First-principles data

Formula, Symmetry, Method, Result
monoclinic K2C2O4·H2O, C2/c, r2SCAN, electron density of states mass 10 m_e; effective density of conduction states at 300 K 8e+20 per cm³; distance to the next conduction band 0.08 eV; hole mass 15 m_e; hole density of states mass 11 m_e; effective density of valence states at 300 K 9.6e+20 per cm³
monoclinic RbSnTe2Tl, C2/m, r²SCAN+rVV10, volume 39 Å³ per atom
tetragonal FeMn2Rh, I-4m2, r2SCAN, mean Bader basin volume (Mn) 11.8 Å³; mean Bader basin volume (Fe) 12.3 Å³; mean Bader basin volume (Rh) 18.3 Å³
Ti3RhAl2N, Fd-3m, r2SCAN, unscreened plasma energy of free electrons 2.19 eV; lowest plasmon 18.50 eV; plasmonic quality −ε1/ε2 at 633 nm 0.21; sunlight absorbed by an opaque piece 43 %; daylight through a 10 nm film 31 %; mean interband ε2 from 800 to 2500 nm 43
c-trizirconium tetranitride, I-43d, r2SCAN, distance to the next valence band 0.00 eV
tetragonal CoGa2Mn, P4/mmm, r2SCAN, unscreened plasma energy of free electrons 4.76 eV; least unscreened plasma energy over polarisations 4.32 eV; lowest plasmon 17.92 eV; sunlight absorbed by an opaque piece 48 %; daylight through a 10 nm film 28 %; width of hyperbolic range 0.00 eV
hexagonal B4CrV, P6/mmm, r2SCAN, mean Bader basin volume (V) 8.0 Å³; mean Bader basin volume (Cr) 8.3 Å³; mean Bader basin volume (B) 7.7 Å³
rhombohedral Ba10ClF4N5, R-3m, r2SCAN, nearest neighbours (Ba–N) 2.76 Å; nearest neighbours (Ba–F) 2.94 Å; nearest neighbours (Ba–Cl) 3.32 Å
cubic Mo13Nb3, Pm-3m, r2SCAN, plasma frequency 6.79 eV; rms Fermi velocity 7.75 ×10⁵ m/s; resistivity times mean free path 9.04 ×10⁻¹⁶ Ω m²
tetragonal CuPd3Sn4Y2, P-4m2, r2SCAN, nearest neighbours (Pd–Sn) 2.57 Å; nearest neighbours (Cu–Sn) 2.62 Å; nearest neighbours (Y–Sn) 3.31 Å
orthorhombic AlMnSr2Te5, Cmc21, r²SCAN+rVV10, resistivity times mean free path along worst axis 295 ×10⁻¹⁶ Ω m²; spin polarisation of current 96 %
orthorhombic Ag6CaY5, Cmmm, r2SCAN, nearest neighbours (Y–Ag) 3.09 Å; nearest neighbours (Ca–Ag) 3.19 Å